PBEsol ΔSCF on r2SCAN+rVV10 geometries predicts that a surface Cu atom (bonded to O, and to Cl of the adsorbate; 0.7 Å below the adsorbate-free surface's top heavy atom; Cu-O 1.85 Å, Cu-adsorbate Cl 2.10 Å) beside reacted SiCl4 (split into Cl3Si (on Cu and O) and Cl (on Cu)) on clean Cu₂O(111) (coverage = 0.81/nm2) (remark: its lab check passed, but had no case like this; another termination may be more stable; the surface is metastable, as it has a lower form; includes a rearrangement of the slab; other products may be lower; less sure for a transition metal in a compound) has an EB(Cu 2p3/2) − EB(substrate Cu 2p3/2) of 0.31 eV.
r2SCAN ΔSCF on r2SCAN+rVV10 geometries gives a Cu atom (in C5H7CuO2; bonded to O, and to 3 Al of the surface) of the adsorbed product of the step Cu(acac)2 → Cu(acac)* + acac* on uncovered (111) face of aluminum (coverage = 0.91/nm2) (remark: not checked against measurements; the product may have lower forms; less sure for a transition metal in a compound) a core-level Cu 2p3/2 binding-energy shift (relative to Cu bonded to 2 O and 2 C in gaseous Cu(hfac)(vtms), after adding the adsorbate-free surface's work function) of -2.59 eV, an initial-state part of the Cu 2p3/2 shift (relative to Cu bonded to 2 O and 2 C in gaseous Cu(hfac)(vtms), after adding the adsorbate-free surface's work function) of 0.00 eV and a final-state (screening) part of the Cu 2p3/2 shift (relative to Cu bonded to 2 O and 2 C in gaseous Cu(hfac)(vtms), after adding the adsorbate-free surface's work function) of -2.59 eV.